According to rev-vdW-DF2//r2SCAN+rVV10, the reaction O-H* + HfCl4 → O-HfCl3* + HCl at a full inhibitor layer of butylphosphonic acid (bound by BuPO3H2 + OH* → PC4H10O3* + H2O; 4.5 per nm²) on hydroxylated ZrO2(-111) in the monoclinic phase, with 4.5 bridging OH/nm² (surface cell area 1.33 nm²) (remark: not checked against measurements; from a constrained structure, not a true saddle; the reference layer relaxed to a lower form) has a transition-state level, with the zero of energy at the separated reactants of 3.72 eV, a transition-state energy relative to the adsorbed state of 4.68 eV and a ΔE_TS, inhibited minus uninhibited surface, each at its best site of 5.68 eV. At the optB88-vdW//r2SCAN+rVV10 level, the reaction O-H* + HfCl4 → O-HfCl3* + HCl at a full inhibitor layer of (dimethylamino)trimethylsilane (bound by SiMe3(NMe2) + H* → SiC3H9* + C2H7N; 2.8 per nm²) on non-crystalline SiO2 with 4.1 surface OH groups per square nanometer (surface cell area 1.45 nm²) (remark: not checked against measurements; one patch of a glass that a learned potential made; the slab has a lower form) shows a transition-state level, with the zero of energy at the separated reactants of 0.65 eV, a transition-state energy relative to the adsorbed state of 1.31 eV, a ΔE_TS, inhibited minus uninhibited surface, each at its best site of 1.34 eV, a reaction energy to the adsorbed products, relative to the separated reactants of 0.01 eV and a reaction energy including product desorption, relative to the separated reactants of 0.32 eV. At the rev-vdW-DF2//r2SCAN+rVV10 level, the reaction O-H* + HfCl4 → O-HfCl3* + HCl at a full inhibitor layer of aniline (bound by aniline + OH* → C6H6N* + H2O; 3.6 per nm²) on wurtzite CoO(0001) with 5.7 bridging OH per nm² (a model of cobalt's native oxide) (1.40 nm² cell) (remark: not checked against measurements; a higher saddle may lie on the way; from a constrained structure, not a true saddle; this method nearly closes the oxide's gap) shows a transition-state level, with the zero of energy at the separated reactants of -1.35 eV, a transition-state energy relative to the adsorbed state of 0.96 eV and a ΔE_TS, inhibited minus uninhibited surface, each at its best site of 0.71 eV. According to rev-vdW-DF2//r2SCAN+rVV10, the reaction Ru(tmm)(CO)3 → Ru(CO)3* + tmm* (Ru(tmm)(CO)3 = tricarbonyl(trimethylenemethane)ruthenium) at a full inhibitor layer of butanethiol (bound by BuSH → C4H9S* + ½ H2; 6.1 per nm²) on bare Cu(111) (1.48 nm² cell) (remark: not checked against measurements; a surface atom is drawn up, over an unknown barrier; from a constrained structure, not a true saddle; its electronic state is in doubt) has a transition-state level, with the zero of energy at the separated reactants of 4.50 eV, a transition-state energy relative to the adsorbed state of 4.77 eV and a ΔE_TS, inhibited minus uninhibited surface, each at its best site of 4.50 eV. At the HSE06-D3(BJ)//r2SCAN+rVV10 level, the reaction O-[C4H12NSi]* + AlMe3 → O-AlMe2* + [C4H12NSi]Me (AlMe3 = trimethylaluminium) at a full inhibitor layer of bis(dimethylamino)dimethylsilane (bound by SiMe2(NMe2)2 + H* → SiC4H12N* + C2H7N; 1.8 per nm²), less one molecule per cell, on amorphous Al2O3 with 7.2 OH per nm² (1.11 nm² cell) (remark: not checked against measurements; from a constrained structure, not a true saddle; one patch of a glass that a learned potential made; other bonds change too; the slab has a lower form) shows a transition-state level, with the zero of energy at the separated reactants of -0.42 eV and a transition-state energy relative to the adsorbed state of 1.42 eV. According to rev-vdW-DF2//r2SCAN+rVV10, the reaction [C6H17N2Si]* + Mo(NMe2)4 → NMe2* + [C6H17N2Si]Mo(NMe2)3* (Mo(NMe2)4 = tetrakis(dimethylamido)molybdenum) at a full inhibitor layer of bis(dimethylamino)dimethylsilane (bound by SiMe2(NMe2)2 → SiC6H17N2* + ½ H2; 2.0 per nm²) on bare Mo(110) (1.54 nm² cell) (remark: not checked against measurements; a structure isn't fully relaxed; from a constrained structure, not a true saddle) has a transition-state level, with the zero of energy at the separated reactants of 3.33 eV. According to optB88-vdW//r2SCAN+rVV10, the reaction Ta(NMe2)5 → Ta(NMe2)4* + NMe2* (Ta(NMe2)5 = pentakis(dimethylamido)tantalum) at a full inhibitor layer of butanethiol (bound by BuSH → C4H9* + S* + ½ H2; 2.7 per nm²) on bare W(110) (1.48 nm² cell) (remark: not checked against measurements; an unconfirmed saddle; the inhibitors move aside, over an unknown barrier) has a transition-state level, with the zero of energy at the separated reactants of 0.59 eV, a transition-state energy relative to the adsorbed state of 1.75 eV and a ΔE_TS, inhibited minus uninhibited surface, each at its best site of 2.54 eV. According to r2SCAN+rVV10, the reaction N-H* + MoO2Cl2 → N-MoO2Cl* + HCl at a full inhibitor layer of pivalic acid (bound by tBuCOOH + NH2* → C5H9O2* + NH3; 3.4 per nm²), less one molecule per cell, on amorphous Si3N4 with 4.3 NH2 and 4.3 NH per nm² (1.16 nm² cell) (remark: not checked against measurements; its edge-sharing tetrahedra may be unusually reactive; one patch of a glass that a learned potential made; the slab has a lower form) has a transition-state level, with the zero of energy at the separated reactants of 0.36 eV, a transition-state energy relative to the adsorbed state of 1.40 eV, a reaction energy to the adsorbed products, relative to the separated reactants of 0.16 eV and a reaction energy including product desorption, relative to the separated reactants of 0.19 eV. At the r2SCAN+rVV10 level, the reaction La-O + H2O → La-OH + H-O of one molecule with one La-O bond in vitreous LaAlO3 (one site picked for a low TS, d(La–O) = 2.5 Å, CN(attacked La) = 6 O, CN(leaving O) = 1 Al + 3 La, angles to the bond at O = 91°, 111°, 141°) (remark: barely checked against measurements; a learned potential made the glass; other bonds change too; probably about 0.2 eV too low, to judge by coupled cluster on molecules; the search is unsure in glasses with a metal; the attacked bond doesn't fully break) shows a transition-state energy relative to the gas-phase molecule and pristine glass of -0.88 eV. At the r2SCAN+rVV10 level, the reaction Ru(tmm)(CO)3 → Ru(tmm)(CO)2* + CO* (Ru(tmm)(CO)3 = tricarbonyl(trimethylenemethane)ruthenium) at a full inhibitor layer of trichloro(propyl)silane (bound by Si(nPr)Cl3 → SiC3H7Cl2* + Cl*; 1.7 per nm²) on bare TiN(100) (1.78 nm² cell) (remark: not checked against measurements; from a constrained structure, not a true saddle) shows a transition-state level, with the zero of energy at the separated reactants of 0.43 eV, a transition-state energy relative to the adsorbed state of 1.57 eV and a ΔE_TS, inhibited minus uninhibited surface, each at its best site of 1.20 eV. According to rev-vdW-DF2//r2SCAN+rVV10, the reaction CoCp(CO)2 → Co(C5H5)(CO)* + CO* (CoCp(CO)2 = dicarbonyl(cyclopentadienyl)cobalt) at a full inhibitor layer of acetylacetone (enol) (bound by Hacac → C5H7O2* + ½ H2; 2.5 per nm²) on clean Ru(0001) surface (surface cell area 1.57 nm²) (remark: not checked against measurements; its electronic state is in doubt; the inhibitors move aside, over an unknown barrier; the top may be a constrained point on the way into the layer) has a transition-state level, with the zero of energy at the separated reactants of 0.36 eV. According to optB88-vdW//r2SCAN+rVV10, the reaction N-H* + MoCl5 → N-MoCl4* + HCl on AlN(0001) with 3/4 ML NH2 and 1/4 ML NH3 on the top-layer Al atoms (surface cell area 1.00 nm²) (remark: r2SCAN+rVV10 missed its lab check on barriers; a lower path may exist; a proton moves first, over the path's highest saddle; other bonds change too; the polar slab has an unscreened field) has a transition-state energy (relative to the separated reactants, after a proton's move) of -0.65 eV. At the rev-vdW-DF2 on r2SCAN+rVV10 geometries level, the reaction Si-N + NH3 → Si-NH2 + H-N of one molecule with one Si-N bond in vitreous Si2N2O (single reaction site picked for a low TS: breaking bond 1.79 Å, first shell of attacked Si 4 N, first shell of leaving N 3 Si, angles to the bond at leaving atom 93° and 156°) (remark: barely checked against measurements; a learned potential made the glass; probably about 0.2 eV too low, to judge by coupled cluster on molecules) shows a transition-state energy relative to the gas-phase molecule and pristine glass of 0.29 eV and a transition-state energy above the molecule's lowest state beside the bond of 0.55 eV. At the r2SCAN+rVV10 level, the reaction Si-H + H2S → Si-SH + H2 of one molecule with one Si-H bond in Si36N22C28H54 model of a-SiCN:H at 39 at% H (mean value for 3 representative bonds) (remark: barely checked against measurements; the glass is a bond-switching model; probably about 0.2 eV too low, to judge by coupled cluster on molecules) shows a transition-state energy relative to the gas-phase molecule and pristine glass of 1.79 eV and a transition-state energy above the molecule's lowest state beside the bond of 2.18 eV. According to r2SCAN+rVV10, the reaction Si-H + CH3OH → Si-OCH3 + H2 of one molecule with one Si-H bond in hydrogenated amorphous silicon nitride (SiN:H) with 20% H (modelled as Si44N62H26) (at one 1.48 Å bond picked for a low transition state, with the attacked Si bonded to 1 H and 3 N, and the leaving H to 1 Si) (remark: barely checked against measurements; the glass is a bond-switching model; probably about 0.2 eV too low, to judge by coupled cluster on molecules) has a transition-state energy relative to the gas-phase molecule and pristine glass of 0.66 eV and a transition-state energy above the molecule's lowest state beside the bond of 1.52 eV. According to optB88-vdW//r2SCAN+rVV10, the reaction [C4H9S]* + Ru(EtCp)2 → EtCp* + [C4H9S]Ru(EtCp) (Ru(EtCp)2 = bis(ethylcyclopentadienyl)ruthenium) at a full inhibitor layer of butanethiol (bound by BuSH → C4H9S* + ½ H2; 6.1 per nm²) on clean Co(0001) surface (surface cell area 1.47 nm²) (remark: not checked against measurements; a structure isn't fully relaxed; a surface atom is drawn up, over an unknown barrier; an inhibitor lifts off the surface, over an unknown barrier; from a constrained structure, not a true saddle) has a transition-state level, with the zero of energy at the separated reactants of 6.22 eV and a transition-state energy relative to the adsorbed state of 6.91 eV. According to rev-vdW-DF2//r2SCAN+rVV10, the reaction Mo(C6H6)2 → C12H11Mo* + H* (by C-H scission) on Cu2O(100) with 5.6 bridging OH per nm² (a model of copper's native oxide) (1.43 nm² cell) (remark: r2SCAN+rVV10 missed its lab check on barriers; a lower path may exist; a structure isn't fully relaxed) has a transition-state level, with the zero of energy at the separated reactants of 0.81 eV. At the r2SCAN on r2SCAN+rVV10 geometries level, the reaction Si-Si + HF → Si-F + H-Si of one molecule with one Si-Si bond in Si-rich a-SiN:H with 13 at.% H (Si52N56H16 model) (mean value for 3 representative bonds) (remark: barely checked against measurements; the glass is a bond-switching model; probably about 0.2 eV too low, to judge by coupled cluster on molecules; many such bonds gave no path) shows a transition-state energy relative to the gas-phase molecule and pristine glass of 1.65 eV and a transition-state energy above the molecule's lowest state beside the bond of 1.78 eV. At the r2SCAN+rVV10 level, the reaction O-H* + MoO2Cl2 → O-MoO2Cl* + HCl at a full inhibitor layer of bis(dimethylamino)dimethylsilane (bound by SiMe2(NMe2)2 + H* → SiC4H12N* + C2H7N; 2.0 per nm²), less one molecule per cell, on non-crystalline TiO2 with 4.1 surface OH groups per square nanometer (surface cell area 1.46 nm²) (remark: not checked against measurements; one patch of a glass that a learned potential made) shows a transition-state level, with the zero of energy at the separated reactants of -0.20 eV, a transition-state energy relative to the adsorbed state of 0.86 eV, a ΔE_TS, inhibited minus uninhibited surface, each at its best site of 0.67 eV, a reaction energy to the adsorbed products, relative to the separated reactants of -0.78 eV and a reaction energy including product desorption, relative to the separated reactants of -0.37 eV. At the rev-vdW-DF2 on r2SCAN+rVV10 geometries level, the reaction Y-O + H2O → Y-OH + H-O of one molecule with one Y-O bond in amorphous Y2Si2O7 (at one 2.32 Å bond picked for a low transition state, with the attacked Y bonded to 8 O, and the leaving O to 1 Si and 2 Y at angles of 100° and 163° to the bond) (remark: barely checked against measurements; a learned potential made the glass; other bonds change too; probably about 0.2 eV too low, to judge by coupled cluster on molecules; the search is unsure in glasses with a metal; the attacked bond doesn't fully break) shows a transition-state energy relative to the gas-phase molecule and pristine glass of -0.87 eV and a transition-state energy above the molecule's lowest state beside the bond of 0.65 eV. At the HSE06-D3(BJ)//r2SCAN+rVV10 level, the reaction O-[C6H11]* + HfCl4 → O-HfCl3* + [C6H11]Cl at a full inhibitor layer of 3-hexyne (bound by hexyne + H* → C6H11*; 2.5 per nm²), less one molecule per cell, on non-crystalline HfO2 with 6.7 surface OH groups per square nanometer (surface cell area 1.19 nm²) (remark: not checked against measurements; one patch of a glass that a learned potential made) shows a transition-state level, with the zero of energy at the separated reactants of 0.06 eV, a transition-state energy relative to the adsorbed state of 2.05 eV, a reaction energy to the adsorbed products, relative to the separated reactants of -0.95 eV and a reaction energy including product desorption, relative to the separated reactants of -0.03 eV. According to optB88-vdW//r2SCAN+rVV10, the reaction Hf(NMe2)4 → C8H23HfN4* + H* (by C-H scission; Hf(NMe2)4 = tetrakis(dimethylamido)hafnium) at a full inhibitor layer of 3-hexyne (bound by hexyne → C6H9* + H*; 2.6 per nm²) on bare TiSi2(001) in the C54 phase (surface cell area 1.57 nm²) (remark: not checked against measurements; the slab has a lower form) has a transition-state level, with the zero of energy at the separated reactants of 0.79 eV, a transition-state energy relative to the adsorbed state of 1.63 eV and a ΔE_TS, inhibited minus uninhibited surface, each at its best site of 3.10 eV.